First-principles data

| Crystal | Space group | Functional | Least pitch of two waveguides at 1550 nm [nm] |
|---|---|---|---|
| VTcN4H4 | Pmma | MPB, on r²SCAN+rVV10 with the gap of HSE06 | 1012 |